First-principles data

Q: What does HSE06 give for niobium on the vanadium site (14-fold site) in V8W in #139 (1 in 24)?
A: The electronic density of states near the Fermi level (within about 0.4 eV) is 1.019 states/eV per atom.